At the transition-state theory on ωB97M-V//r2SCAN+rVV10 level, the reaction [C5H7O2]* + Ru(EtCp)2 → EtCp* + [C5H7O2]Ru(EtCp)* (Ru(EtCp)2 = bis(ethylcyclopentadienyl)ruthenium) at a full inhibitor layer of acetylacetone (enol) (bound by Hacac + OH* → C5H7O2* + H2O; 3.6 per nm²), less one molecule per cell, on amorphous Al2O3 surface with an OH density of 7.2 nm⁻² (1.11 nm² supercell, gas pressure 10 Pa) (remark: not checked against measurements; from a constrained structure, not a true saddle; one patch of a glass that a learned potential made; the final products' energy is unknown; the slab has a lower form; with estimated vibrations) shows a log10 of the net rate per site in s⁻¹ at 150 °C, ignoring competing reactions of -65.5, a log10 of the net rate per site in s⁻¹ at 250 °C, ignoring competing reactions of -53.4 and a log10 of the net rate per site in s⁻¹ at 350 °C, ignoring competing reactions of -45.2. At the optB88-vdW//rev-vdW-DF2 level, the dissociation of adsorbed CH3C(CH2)N into adsorbed CH3C(CH)N and H on Mo(111) (remark: not checked against measurements) shows a ΔE_rxn (species adsorbed separately) of -0.63 eV.